formula & symmetry & theory & remark & result \\
\hline
ordered Ta2.75Nb0.25Cr & Pm-3m, #221 & r2SCAN+rVV10 & - & density of states within about 0.4 eV of the Fermi level 1.187 states/eV per atom \\
Ni2AgAl5 & Imm2, #44 & HSE06 hybrid DFT & - & calculated band gap 0.0 eV \\
CdZn3S3Se & P3m1, #156 & WC & - & formation energy -0.7 eV/atom \\
RbFeGaF6 & P312, #149 & MACE-MPA-0 (machine-learned potential) & without LO-TO splitting & highest zone-center phonon 478 cm-1 \\